Computed values

| Compound | System | Method | Remark | Result |
|---|---|---|---|---|
| α-Al<sub>2</sub>O<sub>3</sub> (0001) (hydroxylated, bridging OH: 15.3 nm⁻²) | C atom (in C10H14IrO4; bonded to H and 2 C; C-C 1.39 to 1.42 Å) of the adsorbed product of the step O-H* + Ir(acac)3 → O-Ir(acac)2* + Hacac, surface coverage 0.73 nm⁻² | HSE06 ΔSCF on r2SCAN+rVV10 geometries | not checked against measurements; the product may have lower forms | core-level C 1s binding-energy shift (relative to C bonded to H and 2 C in gaseous Ir(acac)3) -1.22 eV |
| Si0.5Ge0.5(100)-(2×1), with one H on each dimer atom | C atom (in C5H9N2, which has no bond to the surface; bonded to 3 H and N; one of 2 alike) of reacted 1,3-dimethylimidazol-2-ylidene (turned into C5H9N2 (with H from the slab, with no bond to the surface)), coverage 0.82 per nm² | HSE06 ΔSCF on r2SCAN+rVV10 geometries | not checked against measurements; one random arrangement of the alloy; other products may be lower | core-level C 1s binding-energy shift (relative to C bonded to 3 H and N in gaseous IMe) -0.72 eV |